Simulation summary

Q: What does rev-vdW-DF2//r2SCAN+rVV10 give for the etch step *RuF2 + *F → RuF3(g) (the Ru is an adatom, and takes F from the terrace) on F-covered RuAl(110) (4.0 F/nm² on the terrace) (1.00 nm^2 surface supercell) (remark: not checked against measurements; a structure isn't fully relaxed; its electronic state is in doubt; r2SCAN+rVV10's magnetism here may be an artefact; the open-shell product is less sure)?
A: The reaction energy including product desorption is 5.34 eV, the energy of the desorbed gaseous product relative to its adsorbed state is 4.47 eV and the desorption energy of the gaseous product from its lowest adsorbed form found is 5.26 eV.

Task: estimate the HSE06 result for an O vacancy with added H and F near the interface of amorphous Al2O3 on amorphous SiO2 (1.2 Å into the amorphous Al2O3 from interface 1) (remark: one site in one model; a nearby site is lower; a lower state of another sort isn't counted; includes a wider rearrangement of the stack; a lower structure may be missing; not checked against measurements).
Answer: E_b relative to isolated H and F atoms (positive if bound), charge state q = +2 before and after binding 8.13 eV, ΔE_b (positive if bound) vs. free H and F atoms, E_F = E_v of amorphous Al2O3 8.13 eV and E_b relative to isolated H and F atoms, one each (E_b > 0 if bound), E_F at midgap of a-Al2O3 8.40 eV

Q: What does r2SCAN+rVV10 give for the etch step *ZnF + *O + HF(g) + HF(g) → *ZnF-F + *O-H + HF(g), where F is shared with Zn and Zn (HF splitting its H-F bond over ZnF and O, with a second HF as the proton's relay) on fluorinated wurtzite ZnO(10-10) (11.9 F nm⁻²) (r(Zn–O) 1.88, 1.93 and 1.99 Å, r(Zn–F) 2.05 Å in the initial state, 1.34 nm² cell) (remark: the surface is metastable, as it has a lower form)?
A: The d(Zn–F) of the new bond in the product is 2.04 Å and the d(O–H) of the new bond in the product is 0.97 Å.

Task: estimate the r2SCAN result for an O atom (bonded to 4 Zn; 3.77 Å from the defect) at interstitial H (charge -1; as a hydroxyl; nearest metals Zn at 2.4 Å, Zn at 2.4 Å, In at 2.6 Å, Zn at 2.7 Å and In at 2.9 Å) in amorphous oxide of In and Zn in the atomic ratio 1:5 (remark: such values missed their lab check; a learned potential made the glass; it may ionize in a larger cell; metals trap two of the electrons, and in HSE06 such forms are almost never as stable as charge +1).
Answer: C_Q(¹⁷O) 1.24 MHz and asymmetry parameter η of the electric field gradient tensor 0.63

Q: What does r2SCAN+rVV10 give for the etch step (*N)2(*NH)GaF → the surface without it + GaF(g) (GaF leaving; once the site has reacted with 1 HF) on uncovered GaN (10-10) crystal face (supercell cross-section 0.99 nm²)?
A: The shift in the out-of-plane dipole per cell relative to the pre-step surface (positive toward vacuum, after reaction and loss of any volatile product) is 0.45 e Å.

Q: What does PBEsol give for a 6-atom Zn cluster on Ir(111) (lowest form found, unreacted with the surface) (remark: the same calculation in r2SCAN+rVV10 missed its lab check)?
A: The E_b = [n E_adatom/slab − E_cluster/slab − (n − 1) E_slab]/n is 0.18 eV, the E_detach (one atom to an isolated adatom) is 0.36 eV, the ΔE per atom relative to bulk metal is -0.54 eV, the average binding energy per atom of the supported cluster, free-atom reference (positive = bound) is 2.12 eV and the E_frag (3 + 3 atoms, fragments adsorbed) is 0.44 eV.

Q: What does r2SCAN+rVV10//rev-vdW-DF2 give for AlH(CH3) adsorbed on Al/Ni-terminated NiAl(110) precovered with 3.7 (Cp) per nm² (1.64 nm² cell) (remark: the same calculation in rev-vdW-DF2 missed its lab check on clean surfaces; the clean surface's cell may differ in width)?
A: The change in adsorption energy relative to the clean surface (positive = weaker binding) is 0.66 eV.

Q: What does HSE06 give for an N vacancy near the interface of SiO2 on the polar faces of GaN (1.3 Å into the GaN from interface 1, the Ga face, (0001), of GaN against SiO2, at a site bonded to 4 Ga) (remark: one site in one model; the defect moves or rebonds away from this site; includes a wider rearrangement of the stack; a lower state of another sort isn't counted; not converged with the cell's size; this method missed its lab check)?
A: The U_eff (q = +2) is -0.51 eV.

Q: What does PBEsol give for an open-type step running in the [11-2] direction on the (111) facet with nitrogen termination of TiN (Fm-3m) (most stable PBEsol step-edge termination at mid-range chemical potentials (least coordinated atom: N, CN 3), N-deficient by 1 per step repeat unit referenced to crystal plus terraces, without reconstruction, 1 layer high, derived from the (7 11 9) vicinal face with 13.4 Å terraces, atom considered: N with CN 4 at cutoff radius 2.53 Å)?
A: The outward relaxation perpendicular to the vicinal surface relative to the bulk-terminated position is -0.14 Å and the average relative bond-length change Δd/d_bulk is -4.1 %.

Q: What does HSE06 give for the Tc_Si defect in 4H-SiC (4H polytype, charge +1, spin 1, on the quasi-cubic site of Si, about C3v symmetry, nucleus: Tc with 4 C at 1.97 to 1.99 Å, part of the defect and with the most spin) (remark: not checked against measurements)?
A: The eQV_zz/h for the technetium-99 nucleus is -6.35 MHz and the η_Q is 0.00.

Task: estimate the rev-vdW-DF2 result for the overall reaction W(C6H6)2(g) + 6H2O2(g) = W(s) + C6H6(g) + 6CO2(g) + 9H2(g) (remark: this method missed its lab check, putting depositions too far uphill).
Answer: reaction energy (electronic) -17.60 eV, Gibbs reaction energy at 200 °C, all gases at 1 bar each -24.42 eV, Gibbs reaction energy at 300 °C, all gases at 1 bar each -25.50 eV and Gibbs reaction energy at 400 °C, all gases at 1 bar each -26.58 eV

Q: What does r2SCAN on HSE06 geometries give for Fe on Ga's site next to In on Ga's site in β-Ga2O3 (C2/m) (charge 0, spin 5/2, on the Ga site with 6 O at a mean 2.00 Å and the Ga site with 6 O at a mean 2.00 Å, about C1 symmetry)?
A: The total spin population on the Fe atoms is 4.20 electrons, the total spin population on the Ga atoms is 0.04 electrons, the total spin population on the In atoms is 0.00 electrons and the total spin population on the O atoms is 0.76 electrons.